Computed values

AgIn2Sn2 in Fmm2, orthorhombic by DFT-LDA → electronic density of states near the Fermi level (within about 0.4 eV) 0.442 states/eV per atom
Ti5WC3 in P3m1 by GGA-PBEsol → E_form -0.6 eV/atom
Cd2Mg2S3Se in Pmm2, orthorhombic, under an applied pressure of 3 GPa by r2SCAN+D4 → static εr 7
Y3ScC2Se2 in P3m1, trigonal by r2SCAN meta-GGA → E_form -1.4 eV/atom
Ti3GeTe8 in P2, monoclinic by HSE06 hybrid DFT → electronic density of states near the Fermi level (within about 0.4 eV) 0.468 states/eV per atom
K3MgCoBiO6 in C2, monoclinic by HSE06 hybrid DFT → softest optical mode frequency at q = 0 (negative if unstable) 108.2 cm-1
PdZnF4 in I-4, tetragonal by PET-OMat-S (machine-learned potential) → softest optical mode frequency at q = 0 (negative if unstable) 104.5 cm-1
CdZnO2 in I-42d, tetragonal by r2SCAN0+SOC → theoretical lowest direct band-gap energy E_dir 2.392 eV
InGaO3 II by HISS → theoretical lowest direct band-gap energy E_dir 4.598 eV; vs experiment: InGaO3 (β-Ga2O3 type, C2/m): band gap 3.3 eV (approximate)
EuZn3In in I4mm, tetragonal by SevenNet-l3i5 (machine-learned potential) (remark: without LO-TO splitting) → ω_max(Γ) 167 cm-1
BaSrMg4In2Ga2 in Amm2 by r2SCAN+SOC → electronic density of states near the Fermi level (within about 0.4 eV) 0.485 states/eV per atom, excess enthalpy over a mechanical mixture of I4mm BaMg2InGa and I4mm SrMg2InGa 3.230 meV per atom
CN6O in Pnma, at 4 GPa by HSE06+D3(BJ) → theoretical lowest direct band-gap energy E_dir 4.795 eV
Cs5HBr4 in I4/m by r2SCAN meta-GGA → direction-averaged optical dielectric constant 2.500, long-wavelength index of refraction (isotropic average) 1.581, Δn (ne − no) 0.000
MgAu2SnTe4 in I-4, tetragonal by r2SCAN meta-GGA (remark: doubtful: two programs disagree under PBEsol) → volume per atom 33 A^3/atom
Ti4Nb3 in R-3m, rhombohedral by HSE06 hybrid DFT → E_form 0.1 eV/atom
MoAl2Cu in Pmmm, orthorhombic by PET-OMat-S (machine-learned potential) → bulk modulus K 136 GPa